[LDA] MoAlO4 in Cmmm: energy of formation = -2.8 eV per atom
[BEEF-vdW] Cu2CaSiP in I4mm: energy of formation = -0.5 eV per atom
[r2SCAN] Co2TaP2 in P-3m1: energy of formation = -0.7 eV per atom
[HSE06] ZnNiPtAl in I-4m2 (remark: doubtful: it includes the strain energy of another functional's geometry): energy of formation = -0.7 eV per atom
[PBEsol] IrZn2Mg in Fm-3m: energy of formation = -0.3 eV per atom
[PBEsol] OsSi4As4 in P1: energy of formation = -0.2 eV per atom
[r2SCAN] VWNb2C4 in Cm: energy of formation = -0.2 eV per atom
[PBEsol] GaAl6P3As4 in R3m: energy of formation = -0.5 eV per atom
[LDA] AgYSrSe3 in Cmcm: energy of formation = -1.6 eV per atom
[PBEsol] TiNaSe2 in I-4m2: energy of formation = -1.0 eV per atom
[r2SCAN] Ba2SrPbPt2O6 in Cm: energy of formation = -1.9 eV per atom
[r2SCAN] NbYN2 in R-3m: energy of formation = -1.6 eV per atom
[r2SCAN] KTaN2 in I-42d: energy of formation = -1.1 eV per atom
[BEEF-vdW] AgLaZnCa in P4mm: energy of formation = -0.3 eV per atom
[PET-OMAD-S (machine-learned potential)] WMoPt2Al4 in Pmmm: energy of formation = -0.4 eV per atom
[PET-MAD-S 1.6 (machine-learned potential)] GaIn5Sb6 in P3m1: energy of formation = -0.2 eV per atom
[MACE-MPA-0 (machine-learned potential)] Cd2PbSe3 in Imm2: energy of formation = -0.5 eV per atom
[LDA] Mg2ZrPd in P4/mmm: energy of formation = -0.3 eV per atom
[PBEsol] Na2K4AsP in P-6m2: energy of formation = -0.3 eV per atom
[LDA] HfScAu8Zn2 in P-1 (remark: doubtful: it includes the strain energy of another functional's geometry): energy of formation = -0.4 eV per atom
[BEEF-vdW] Sn2Sb2Te5 in Cm: energy of formation = -0.2 eV per atom
[PBEsol] AlAg2Co3 in C2/m: energy of formation = 0.1 eV per atom
[r2SCAN] NiCu2Al in F-43m: energy of formation = -0.3 eV per atom
[SevenNet-0 (machine-learned potential)] TiZrGe in Pmm2: energy of formation = -0.6 eV per atom
[r2SCAN] PbSiO4 in P222_1: energy of formation = -1.8 eV per atom
[PET-OMAD-S (machine-learned potential)] Mg2BaAs2 in Fddd: energy of formation = -0.9 eV per atom
[SevenNet-l3i5 (machine-learned potential)] Al2Ga2As2PSb in P2: energy of formation = -0.4 eV per atom
[r2SCAN] Al2GeS in I-42d: energy of formation = -0.5 eV per atom
[r2SCAN] RhCdIn in Imma: energy of formation = -0.4 eV per atom
[SOGGA] IrInS in Pmn21: energy of formation = -0.3 eV per atom
[r2SCAN+SOC] NbPtS2Se2 in P-3m1 (remark: doubtful: it includes the strain energy of another functional's geometry): energy of formation = -0.8 eV per atom
[MACE-MPA-0 (machine-learned potential)] Ir8PdPt in P4/m: energy of formation = 0.1 eV per atom